Simulation summary

According to r²SCAN, B₂FeRhSr (I4̄m2) (remark: doubtful: a missing or small moment may come from starting with too little spin, or none) has a density of states within about 0.2 eV of the Fermi energy of 0.635 states/eV per atom.

According to PBEsol, Fe5Ni3 (R32) has a density of states within about 0.2 eV of the Fermi energy of 0.982 states/eV per atom, a spin polarization P close to the Fermi level of -66.79 %, a VRH shear modulus G of 60.29 GPa, a VRH Young's modulus of 164.3 GPa, a C11 of 279.2 GPa and a C12 of 143.0 GPa.

According to SOGGA, Pt4SiGe3 (Pmm2) (on the lattice of Sn4SiGe3) has a density of states within about 0.2 eV of the Fermi energy of 0.924 states/eV per atom.

According to LDA, AgSnZr₂ (I4/mmm) has a density of states within about 0.2 eV of the Fermi energy of 0.794 states/eV per atom and an average electron speed at the Fermi level of 3.881 10⁵ m/s.

According to AM05, Cu₅SeZn (P4/mmm) (in the unit cell of Ni₅ZnSe) has a density of states within about 0.2 eV of the Fermi energy of 0.260 states/eV per atom.

According to LDA (VWN), P₂Te₄TiZr₃ (Pm) has a density of states within about 0.2 eV of the Fermi energy of 0.445 states/eV per atom.

According to PBEsol, Fe₃Ge₂Pb (P6̄m2) has a density of states within about 0.2 eV of the Fermi energy of 0.859 states/eV per atom, a spin polarization P close to the Fermi level of -35.34 %, a VRH shear modulus G of 51.39 GPa, a VRH Young's modulus of 136.9 GPa, a C11 of 241.4 GPa and a C12 of 121.7 GPa.

According to WC, Ba₄Pt (Pm3̄m) has a density of states within about 0.2 eV of the Fermi energy of 0.765 states/eV per atom.

According to TPSS, HfIr3 (Pm-3m) has a density of states within about 0.2 eV of the Fermi energy of 0.683 states/eV per atom and an average electron speed at the Fermi level of 4.937 10⁵ m/s.

At the sX-LDA level, RuTi₃ (Cmcm) shows a density of states within about 0.2 eV of the Fermi energy of 0.738 states/eV per atom.

At the r²SCAN level, AsLa₂O₂ (I4/mmm) (in the unit cell of Y₂AsO₂) shows a density of states within about 0.2 eV of the Fermi energy of 0.233 states/eV per atom.

According to optPBE-vdW, niobium(IV) telluride (R3m) has a density of states within about 0.2 eV of the Fermi energy of 1.030 states/eV per atom and an average electron speed at the Fermi level of 2.346 10⁵ m/s.

According to r²SCAN, SiTi₃Zn₂Zr₃ (P6̄2m) has a density of states within about 0.2 eV of the Fermi energy of 1.278 states/eV per atom.

At the rSCAN level, AlCu₃ (Cmmm) (in the unit cell of NiCu₃) shows a density of states within about 0.2 eV of the Fermi energy of 0.262 states/eV per atom and an average electron speed at the Fermi level of 9.266 10⁵ m/s.

According to PBEsol, Ge₂TaTi (P2/m) has a density of states within about 0.2 eV of the Fermi energy of 0.506 states/eV per atom, an average electron speed at the Fermi level of 4.818 10⁵ m/s, a VRH shear modulus G of 68.41 GPa, a VRH Young's modulus of 178.3 GPa, a direction-averaged Drude plasma frequency of 5.237 eV and a ρ × λ (directional average) of 11.23 10⁻¹⁶ Ω m².

According to HISS, C₂GaInMn₆ (Fm3̄m) ([001] axis strained uniaxially by +1%) has a density of states within about 0.2 eV of the Fermi energy of 0.120 states/eV per atom, a spin polarization P close to the Fermi level of 77.66 %, a maximum local spin moment of 4.020 μ_B, a strain energy of 0.895 meV/atom and an applied uniaxial stress (σ > 0 for tension) of 1.864 GPa.